Calculated properties

1. monoclinic ZrO2 [P21/c], Ta on Zr's site next to interstitial O, in its lowest form at each charge: HSE06 (remark: not checked against measurements) Ω_rel for q = -1 with EF at the valence-band maximum -3.6 Å^3, relaxation volume in charge state -1 with the Fermi level at the conduction band minimum -3.1 Å^3, strain derivative of the defect formation energy, dE_f/dε, for biaxial tension in the (001) plane, q = -1, EF at the VBM 88 meV/%, formation energy strain slope, uniaxial tension ∥ [100], q = -1, EF − E_VBM = 0 66 meV/%
2. ferroelectric orthorhombic HfO2, Ti-Mg pair (TiHf–MgHf), lowest-energy structure taken separately for each charge: HSE06 (remark: the pair may not be bound; not checked against measurements) Ω_rel for q = -3 with EF at the valence-band maximum 3.6 Å^3, relaxation volume in charge state -3 with the Fermi level at the conduction band minimum -0.6 Å^3
3. GaAs, vacancy-S pair (VAs–SAs), at the energy minimum of the migration path: r²SCAN (remark: a rival form or path lies close; this method missed its lab check) Ω_rel for q = -2 with EF at the valence-band maximum -10.9 Å^3, relaxation volume in charge state -2 with the Fermi level at the conduction band minimum -46.4 Å^3
4. 4H-SiC [P63mc], Sc-B pair (ScSi–BSi), lowest-energy structure taken separately for each charge: HSE06 (remark: not checked against measurements) Ω_rel for q = -1 with EF at the valence-band maximum 2.4 Å^3, relaxation volume in charge state -1 with the Fermi level at the conduction band minimum 2.0 Å^3, strain derivative of the defect formation energy, dE_f/dε, for biaxial tension in the (001) plane, q = -1, EF at the VBM -97 meV/%, dE_f/dε for uniaxial stress ∥ [100] (ε > 0 in tension, q = -1, EF = E_VBM, min. over orientations) -40 meV/%, strain coefficient of the formation energy (tension positive) for uniaxial loading along [100] with free lateral relaxation, most positive over orientations, charge -1, Fermi level at EV -35 meV/%
5. ZrAl [Cmcm], interstitial N next to a vacancy of Zr: r²SCAN (remark: only metastable, as the same atoms are lower as a pair) relaxation volume in a 192-site supercell -3.6 Å^3, shortest defect–Al distance 1.99 Å, N–vacancy-centre distance 2.49 Å
6. wurtzite GaN [P63mc], Sn on Ga's site next to interstitial F, in its lowest form at each charge: DD-r²SCAN (remark: not checked against measurements) Ω_rel for q = +1 with EF at the valence-band maximum 16.9 Å^3, relaxation volume in charge state +1 with the Fermi level at the conduction band minimum 22.9 Å^3, strain derivative of the defect formation energy, dE_f/dε, for biaxial tension in the (001) plane, q = +1, EF at the VBM -272 meV/%, dE_f/dε for uniaxial stress ∥ [100] (ε > 0 in tension, q = +1, EF = E_VBM, min. over orientations) -107 meV/%, strain coefficient of the formation energy (tension positive) for uniaxial loading along [100] with free lateral relaxation, most positive over orientations, charge +1, Fermi level at EV -83 meV/%
7. Si, Sn-Pt pair (SnSi–PtSi), lowest-energy structure taken separately for each charge: DD-r²SCAN Ω_rel for q = -1 with EF at the valence-band maximum 9.9 Å^3, relaxation volume in charge state -1 with the Fermi level at the conduction band minimum 12.6 Å^3, lowest (most negative or least positive) strain derivative of the formation energy among defect orientations, (001) biaxial tension, charge state -1, Fermi level at the valence band maximum -134 meV/%, max. slope of formation energy vs. (001) biaxial tensile strain across orientational variants of the defect, q = -1, EF = VBM -49 meV/%, dE_f/dε for uniaxial stress ∥ [110] (ε > 0 in tension, q = -1, EF = E_VBM, min. over orientations) -135 meV/%, strain coefficient of the formation energy (tension positive) for uniaxial loading along [110] with free lateral relaxation, most positive over orientations, charge -1, Fermi level at EV 10 meV/%
8. GaP, Te-for-P substitution (TeP), lowest-energy structure taken separately for each charge: HSE06 (remark: not checked against measurements) Ω_rel for q = +1 with EF at the valence-band maximum 16.3 Å^3, relaxation volume in charge state +1 with the Fermi level at the conduction band minimum 13.0 Å^3, strain derivative of the defect formation energy, dE_f/dε, for biaxial tension in the (001) plane, q = +1, EF at the VBM -102 meV/%, formation energy strain slope, uniaxial tension ∥ [110], q = +1, EF − E_VBM = 0 -50 meV/%
9. diamond (C), C-Be pair (C_i–Be_C), lowest-energy structure taken separately for each charge: HSEsol (remark: the spin is unsure) Ω_rel for q = -2 with EF at the valence-band maximum 13.3 Å^3, relaxation volume in charge state -2 with the Fermi level at the conduction band minimum 11.6 Å^3, lowest (most negative or least positive) strain derivative of the formation energy among defect orientations, (001) biaxial tension, charge state -2, Fermi level at the valence band maximum -1064 meV/%, max. slope of formation energy vs. (001) biaxial tensile strain across orientational variants of the defect, q = -2, EF = VBM -377 meV/%, dE_f/dε for uniaxial stress ∥ [110] (ε > 0 in tension, q = -2, EF = E_VBM, min. over orientations) -545 meV/%, strain coefficient of the formation energy (tension positive) for uniaxial loading along [110] with free lateral relaxation, most positive over orientations, charge -2, Fermi level at EV -161 meV/%
10. rhombohedral AlLaO3 [R-3c], Zn-for-Al substitution (ZnAl), lowest-energy structure taken separately for each charge: DD-r²SCAN (remark: rough, as the host's stress is far from linear; not checked against measurements) Ω_rel for q = +1 with EF at the valence-band maximum 7.2 Å^3, relaxation volume in charge state +1 with the Fermi level at the conduction band minimum 5.8 Å^3
11. β-Si3N4 [P63/m], Ti on Si's site next to a vacancy of N, in its lowest form at each charge: r²SCAN (remark: not checked against measurements) relaxation volume ΔV_rel of the 0 charge state 1.7 Å^3
12. ordered Hf0.5Zr0.5O2 [Pc], Y-F pair (YZr–FO), atomically ordered alloy, global-minimum geometry for each charge state q: r²SCAN (remark: not checked against measurements) relaxation volume ΔV_rel of the 0 charge state 6.1 Å^3, strain derivative of the formation energy in charge state 0 under tensile biaxial strain in the (001) plane -99 meV/%, strain derivative of the defect formation energy under uniaxial tension along [100], charge state 0 -29 meV/%
13. alpha-Al2O3 [R-3c], La on Al's site next to Y on Al's site, in its lowest form at each charge: DD-r²SCAN (remark: not checked against measurements) Ω_rel for q = +1 with EF at the valence-band maximum 29.7 Å^3, relaxation volume in charge state +1 with the Fermi level at the conduction band minimum 37.7 Å^3
14. zinc-blende ZnS [F-43m], Ag on Zn's site next to Al on Zn's site, in its lowest form at each charge: r²SCAN (remark: not checked against measurements) Ω_rel for q = +1 with EF at the valence-band maximum 9.0 Å^3, relaxation volume in charge state +1 with the Fermi level at the conduction band minimum 18.4 Å^3, lowest (most negative or least positive) strain derivative of the formation energy among defect orientations, (001) biaxial tension, charge state +1, Fermi level at the valence band maximum -80 meV/%, max. slope of formation energy vs. (001) biaxial tensile strain across orientational variants of the defect, q = +1, EF = VBM -14 meV/%, dE_f/dε for uniaxial stress ∥ [110] (ε > 0 in tension, q = +1, EF = E_VBM, min. over orientations) -46 meV/%, strain coefficient of the formation energy (tension positive) for uniaxial loading along [110] with free lateral relaxation, most positive over orientations, charge +1, Fermi level at EV 2 meV/%
15. zinc-blende InP [F-43m], P on In's site next to Sn on In's site, in its lowest form at each charge: r²SCAN Ω_rel for q = +1 with EF at the valence-band maximum -9.4 Å^3, relaxation volume in charge state +1 with the Fermi level at the conduction band minimum 4.3 Å^3, lowest (most negative or least positive) strain derivative of the formation energy among defect orientations, (001) biaxial tension, charge state +1, Fermi level at the valence band maximum 26 meV/%, max. slope of formation energy vs. (001) biaxial tensile strain across orientational variants of the defect, q = +1, EF = VBM 42 meV/%, dE_f/dε for uniaxial stress ∥ [110] (ε > 0 in tension, q = +1, EF = E_VBM, min. over orientations) -23 meV/%, strain coefficient of the formation energy (tension positive) for uniaxial loading along [110] with free lateral relaxation, most positive over orientations, charge +1, Fermi level at EV 51 meV/%
16. Ge, substitutional Ni impurity (NiGe), lowest-energy structure taken separately for each charge: DD-r²SCAN (remark: the spin is unsure) Ω_rel for q = -1 with EF at the valence-band maximum -7.7 Å^3, relaxation volume in charge state -1 with the Fermi level at the conduction band minimum -15.4 Å^3, lowest (most negative or least positive) strain derivative of the formation energy among defect orientations, (001) biaxial tension, charge state -1, Fermi level at the valence band maximum -51 meV/%, max. slope of formation energy vs. (001) biaxial tensile strain across orientational variants of the defect, q = -1, EF = VBM 94 meV/%, dE_f/dε for uniaxial stress ∥ [110] (ε > 0 in tension, q = -1, EF = E_VBM, min. over orientations) -62 meV/%, strain coefficient of the formation energy (tension positive) for uniaxial loading along [110] with free lateral relaxation, most positive over orientations, charge -1, Fermi level at EV 46 meV/%